Computed values

Laves phase Mg2Cu3Si(10-12) / r2SCAN meta-GGA (remark: on (10−12), N next to Mg, H to Cu) / dissociation barrier of adsorbed NH3 (r2SCAN) 1.22 eV / DFT-r2SCAN reaction barrier for NH3 dissociation starting from the free molecule and clean surface 0.16 eV / ETS for NH3 dissociation in r2SCAN 0.161 eV
rock salt nickel oxide(311), slab: large / the study of adsorption in HSE06+D4 (starting from r2SCAN's structures) / OH adsorption energy (HSE06+D4) -0.309 eV
CaZn2Ga (space group Amm2) / r2SCAN meta-GGA / magnetic moment per atom 0.0 Bohr magnetons per atom
tetragonal Hg3BeSe4(001) (space group I-42m, no. 121) / r2SCAN+rVV10 / CBM depth below vacuum (semi-local functional) 5.07 eV / VBM depth below vacuum (semi-local functional) 5.36 eV